Calculated properties

compound; theory; theoretical band gap [eV]
triclinic magnesium pyroborate; DFT-HSE06; 7.18